Simulation summary

[DFT (r2SCAN)] Al₁₀Fe₂Dy (Cmcm, No. 63): formation energy from the elements = -0.31 eV/atom
[r2SCAN+rVV10] K3Cu3As2 (R-3m): rigidity modulus = 14 GPa, modulus of elasticity = 37 GPa
[DFT (r2SCAN)] MnZrSi (Pnma, No. 62): volumetric strain ΔV/V_0 due to filling with N = 6.9 %, average binding energy per N atom in the voids = 0.80 eV, incorporated N content x (atoms/f.u.) = 1, energy of the N-filled structure relative to competing phases = 368 meV atom⁻¹
[r2SCAN+rVV10] Bi₂SnHg (P4/mmm, No. 123): volume = 30.9 A^3/atom
[anisotropic Eliashberg theory in r2SCAN] ordered Hf₀.₅Ti₀.₅N (R3̄m, No. 166): r2SCAN superconducting critical temperature from the anisotropic Eliashberg equations = 11.4 K
[a photovoltaic cell's simulation (drift-diffusion, with HSE06's gap and AMSET on r2SCAN's bands)] InSc₃S₆ (I4₁/amd, No. 141), light: lamp, lifetime: 1, gap: HSE06, bands: semilocal: η_cell under lamp irradiation = 16.4 %, open-circuit voltage under lamp illumination = 0.76 V, I_sc per watt of incident lamp light = 331 mA/W, fill factor (FF) under the lamp = 65 %
[r2SCAN+rVV10] sodium metathioborate (NaBS₂) (R3̄c, No. 167): formation energy from the elements = -0.91 eV/atom
[PBEsol+DMFT at 600 K with a fixed double counting, paramagnetic] Rh₂NiTe₄ (C2/m, No. 12): paramagnetic DMFT band gap = 0.0 eV, DMFT mass renormalization = 1.34, Sommerfeld coefficient γ per formula unit from DMFT = 10.7 mJ/(mol K²), max. local √⟨m_z²⟩ (DMFT) = 1.14 μB, largest long-lived local moment of the paramagnet along a single axis from dynamical mean-field theory = 0.21 μB